Formula	Symmetry	System	Theory	Minimum F–F nearest-neighbor distance [Å]	Smallest separation between any fluorine atom and its nearest niobium neighbour [Å]	Minimum Nb–Nb nearest-neighbor distance [Å]
Nb	Im-3m	randomly placed interstitial F atoms, 6.0 per 100 lattice sites	GGA-PBEsol	2.27	2.05	2.59